interstitial C near the interface of SiO2 on 4H-SiC(11-20), 4.6 Å into the amorphous SiO2 from interface 2, bonded to 1 O + 1 Si at charge +2, bonded to 1 O + 2 Si at charge -2 | TASK (remark: one site in one model; includes a wider rearrangement of the stack; its rebonding leaves an atom further out short of a bond; not converged with the cell's size; the same calculation in HSE06 missed its lab check) | effective correlation energy U (charge +1) -1.00 eV
missing Mo atom near the interface between an amorphous SiO₂ overlayer and monolayer MoS₂, 3.1 Å inside the 1L-MoS₂ from interface 2, site with 6 bonds to S | r2SCAN+rVV10 (remark: one site in one model; the carrier is trapped on other atoms nearby; the same calculation in HSE06 missed its lab check) | effective correlation energy U (charge -2) 1.06 eV